DFT results

Q: What does r2SCAN+rVV10 give for GaMe3 adsorbed on Si(111), with one H on each top Si atom (coverage 0.87 per nm², intact)?
A: The shortest adsorbate–surface Ga–H distance is 2.17 Å.